First-principles data

compound, symmetry, case, theory, mean density of states in a window of roughly ±0.4 eV centred on EF [states/eV per atom]
Ca₂AuZn₄Si₃, P-4m2, -, vdW-DF3-opt1, 0.262
Sr₂CaIr, Pnma, -, DFT-r2SCAN, 0.519
Y₂RuAgC, P4/mmm, "zirconium on the yttrium site (Zr_Y), 1 out of 12", DFT-HSE06, 0.358
Mg₄Pd₅Bi₄, R3m, "neutral magnesium-site vacancy (V_Mg) (11-fold site), simulation box of 52 atoms", DFT-r2SCAN, 0.365